DFT results

Q: What does PET-OMAD-S (machine-learned potential) give for GeSi7 (Cmm2) (remark: without LO-TO splitting)?
A: The highest Γ-point phonon frequency is 505 1/cm.